Calculated properties

- SrClBr [P4/nmm, no. 129], neutral Cl vacancy defect (VCl), 24-atom cell, from the pure elements: PET-OMat-S (machine-learned potential) formation energy 4.51 eV
- Ca4Pd2N [I4/mmm], (100) surface, 11.7 Å film: HSE06 (remark: doubtful: it includes the strain energy of another functional's geometry) surface energy 0.62 J/m2